Q: What does optB88-vdW give for SnPb2GeSe4 (space group P4/mmm) (remark: doubtful: the cell and its end members may not have kept one structure)?
A: The energy of mixing ΔE_mix (reference states: SnPb3Se4 and SnGe3Se4, both in space group Pm-3m) is 27.37 meV per atom.